B3LYP-D4/C-PCM gives the first intermediate in the aqueous cleavage of the Si-Si bond of SiHF-Si on an edge of a ten-atom cage cut from silicon and capped with H, as on a (100) face (a cluster model of silicon) by water (helped by H3PO4) (3 further explicit waters, etchant at 1 mol/L, associative path; at this point: adduct) a Si-Si distance (bond to the leaving group) of 2.497 Å, a Si-O distance (new bond) of 1.729 Å and an angle between the new bond and the bond to the leaving group of 92 degrees.

B3LYP-D4/C-PCM predicts that the first transition state in the aqueous oxidation of the Si-Si bond of SiHF2-SiH3 (a cluster model of silicon) by H2O2 with HCl (3 further explicit waters, etchant at 1 mol/L, its parts already together, multistep oxidation; at this point: Si-O forms and H transfer) has a Si-Si distance (bond to the leaving group) of 2.358 Å, a magnitude of the imaginary frequency of 378 cm-1, a Si-O distance (forming bond) of 1.913 Å and an angle between the forming bond and the bond to the leaving group of 87 degrees.

B3LYP-D4/C-PCM gives the transition state in the aqueous oxidation of the Si-Si bond of SiH2(OH)-SiH3 (a cluster model of silicon) by ClO⁻ (3 further explicit waters, etchant at 1 mol/L, one-step oxidation; at this point: 2 Si-O bonds form, Si-Si breaks and O-Cl breaks) a Si-Si distance (bond to the leaving group) of 2.355 Å, a magnitude of the imaginary frequency of 99 cm-1, a Si-O distance (forming bond) of 2.305 Å and an angle between the forming bond and the bond to the leaving group of 81 degrees.

B3LYP-D4/C-PCM gives the second transition state in the aqueous oxidation of the Si-Si bond of SiHF-Si on an edge of a ten-atom cage cut from silicon and capped with H, as on a (100) face (a cluster model of silicon) by H2O2 with HF (3 further explicit waters, etchant at 1 mol/L, its parts already together, multistep oxidation; at this point: Si-O forms, Si-Si breaks, O-O breaks and H transfer) a Si-Si distance (bond to the leaving group) of 2.480 Å and a magnitude of the imaginary frequency of 274 cm-1.

B3LYP-D4/C-PCM predicts that intermediate 2 of the OH⁻-induced Si-Si bond cleavage of Si(OH)<sub>3</sub>-SiH<sub>2</sub>SiH<sub>3</sub>, a cluster model of silicon, in water (3 further explicit waters, etchant at 1 mol/L, associative path; at this point: with the bond broken and a new group on the center) has a Si-Si distance (bond to the leaving group) of 4.233 Å.

B3LYP-D4/C-PCM gives the solute SiF<sub>3</sub>-SiH<sub>2</sub>SiH<sub>3</sub> in liquid H2O (before any attack on the bond shown by the dash) a Si-Si distance (bond to the leaving group) of 2.327 Å.

B3LYP-D4/C-PCM predicts that the second transition state in the aqueous cleavage of the Si-Si bond of SiF2-Si on an edge of a ten-atom cage cut from silicon and capped with H, as on a (100) face (a cluster model of silicon) by acid hydrolysis with H3O⁺ (3 further explicit waters, etchant at 1 mol/L, associative path; at this point: H transfer) has a Si-Si distance (bond to the leaving group) of 2.354 Å and a magnitude of the imaginary frequency of 307 cm-1.

B3LYP-D4/C-PCM gives the second saddle point on the aqueous HO<sub>2</sub>⁻ oxidation pathway of the Si-Si bond of SiH(SiH<sub>3</sub>)<sub>2</sub>-SiH<sub>3</sub>, a silicon cluster model (4 further explicit waters, etchant at 1 mol/L, multistep oxidation; at this point: Si-O forms, Si-Si breaks, O-O breaks and H transfer) a Si-Si distance (bond to the leaving group) of 2.494 Å, a magnitude of the imaginary frequency of 512 cm-1, a Si-O distance (forming bond) of 2.528 Å and an angle between the forming bond and the bond to the leaving group of 41 degrees.

B3LYP-D4/C-PCM predicts that the third intermediate in the aqueous cleavage of the Si-Si bond of SiH2(SiH3)-SiH3 (a cluster model of silicon) by HF2⁻ (6 further explicit waters, etchant at 1 mol/L, associative path; at this point: with the bond broken and a new group on the center) has a Si-Si distance (bond to the leaving group) of 4.638 Å.

B3LYP-D4/C-PCM predicts that the fourth transition state in the aqueous cleavage of the Si-Si bond of SiH(NH2)2-SiH3 (a cluster model of silicon-rich nitride) by water (3 further explicit waters, in pure water, associative path; at this point: Si-Si breaks) has a Si-Si distance (bond to the leaving group) of 3.078 Å and a magnitude of the imaginary frequency of 167 cm-1.

B3LYP-D4/C-PCM predicts that the second transition state in the aqueous cleavage of the Si-Si bond of Si(OSiH3)(SiH3)2-SiH3 (a cluster model of silicon under its native oxide) by HF2⁻ (3 further explicit waters, etchant at 1 mol/L, associative path; at this point: Si-Si breaks) has a Si-Si distance (bond to the leaving group) of 3.043 Å and a magnitude of the imaginary frequency of 68 cm-1.

B3LYP-D4/C-PCM gives the second transition state in the aqueous cleavage of the Si-Si bond of SiH<sub>2</sub>(SiH<sub>3</sub>)-SiH<sub>3</sub> (a cluster model of silicon) by OH⁻ (2 further explicit waters, etchant at 1 mol/L, associative path; at this point: Si-Si breaks) a Si-Si distance (bond to the leaving group) of 2.726 Å and a magnitude of the imaginary frequency of 107 cm-1.

B3LYP-D4/C-PCM gives the second transition state in the aqueous cleavage of the Si-Si bond of Si(OH)3-Si(SiH3)2GeH3 (a cluster model of SiGe) by water (3 further explicit waters, in pure water, associative path; at this point: Si-Si breaks) a Si-Si distance (bond to the leaving group) of 3.161 Å and a magnitude of the imaginary frequency of 59 cm-1.

B3LYP-D4/C-PCM gives the first transition state in the aqueous cleavage of the Si-Si bond of SiF3-Si(SiH3)2GeH3 (a cluster model of SiGe) by water (3 further explicit waters, in pure water, associative path; at this point: Si-O forms and H transfer) a Si-Si distance (bond to the leaving group) of 2.345 Å, a magnitude of the imaginary frequency of 214 cm-1, a Si-O distance (forming bond) of 2.258 Å and an angle between the forming bond and the bond to the leaving group of 178 degrees.

B3LYP-D4/C-PCM gives the second transition state in the aqueous oxidation of the Si-Si bond of SiF3-SiH3 (a cluster model of silicon) by H2SO5 (3 further explicit waters, etchant at 1 mol/L, its parts already together, multistep oxidation; at this point: Si-O forms, Si-Si breaks, O-O breaks and H transfer) a Si-Si distance (bond to the leaving group) of 2.428 Å and a magnitude of the imaginary frequency of 405 cm-1.

B3LYP-D4/C-PCM gives the intermediate in the aqueous cleavage of the Si-Si bond of Si(SiH3)F2-SiH3 (a cluster model of silicon) by water (2 further explicit waters, in pure water, associative path; at this point: adduct) a Si-Si distance (bond to the leaving group) of 2.355 Å, a Si-O distance (new bond) of 1.723 Å and an angle between the new bond and the bond to the leaving group of 117 degrees.

B3LYP-D4/C-PCM gives the second intermediate in the aqueous cleavage of the Si-Si bond of SiH(OH)-SiH2 in the ring SiH(OH)(SiH2)4 (a cluster model of amorphous silicon) by OH⁻ (3 further explicit waters, etchant at 1 mol/L, associative path; at this point: with the bond broken and a new group on the center) a Si-Si distance (bond to the leaving group) of 4.282 Å.

B3LYP-D4/C-PCM gives the intermediate in the aqueous cleavage of the Si-Si bond of Si(SiH3)2F-SiH3 (a cluster model of silicon) by HF with H3O⁺ (3 further explicit waters, etchant at 1 mol/L, its parts already together, associative path; at this point: adduct) a Si-Si distance (bond to the leaving group) of 2.352 Å.

B3LYP-D4/C-PCM predicts that the third TS in breaking the Si-Si bond of the silicon model cluster SiF<sub>3</sub>-SiH<sub>3</sub> with NH<sub>2</sub>O⁻ ions in water (3 further explicit waters, etchant at 1 mol/L, associative path; at this point: Si-N breaks) has a Si-Si distance (bond to the leaving group) of 2.356 Å and a magnitude of the imaginary frequency of 68 cm-1.

B3LYP-D4/C-PCM gives the third transition state in the aqueous cleavage of the Si-Si bond of SiF3-SiH2CH3 (a cluster model of carbon-doped silicon) by OH⁻ (3 further explicit waters, etchant at 1 mol/L, associative path; at this point: 2 H transfers) a Si-Si distance (bond to the leaving group) of 4.387 Å and a magnitude of the imaginary frequency of 411 cm-1.

B3LYP-D4/C-PCM gives the first transition state in the aqueous oxidation of the Si-Si bond of SiH-Si at a corner of a ten-atom cage cut from silicon and capped with H, as on a (111) face (a cluster model of silicon) by ClO⁻ (3 further explicit waters, etchant at 1 mol/L, multistep oxidation; at this point: Si-O forms) a Si-Si distance (bond to the leaving group) of 2.353 Å and a magnitude of the imaginary frequency of 88 cm-1.

B3LYP-D4/C-PCM gives the intermediate in the aqueous oxidation of the Si-Si bond of SiF-Si at a corner of a ten-atom cage cut from silicon and capped with H, as on a (111) face (a cluster model of silicon) by H2O2 with F⁻ (3 further explicit waters, etchant at 1 mol/L, its parts already together, multistep oxidation; at this point: adduct) a Si-Si distance (bond to the leaving group) of 2.477 Å, a Si-O distance (new bond) of 1.762 Å and an angle between the new bond and the bond to the leaving group of 77 degrees.

B3LYP-D4/C-PCM gives the first transition state in the aqueous cleavage of the Si-Si bond of Si(SiH3)3-SiH3 (a cluster model of silicon) by OH⁻ (3 further explicit waters, etchant at 1 mol/L, associative path; at this point: Si-O forms) a Si-Si distance (bond to the leaving group) of 2.446 Å, a magnitude of the imaginary frequency of 78 cm-1, a Si-O distance (forming bond) of 2.099 Å and an angle between the forming bond and the bond to the leaving group of 179 degrees.

B3LYP-D4/C-PCM gives the first intermediate in the aqueous cleavage of the Si-Si bond of SiH(OSiH3)(SiH3)-SiH3 (a cluster model of silicon's native oxide) by water (helped by H3PO4) (3 further explicit waters, etchant at 1 mol/L, associative path; at this point: adduct) a Si-Si distance (bond to the leaving group) of 2.474 Å.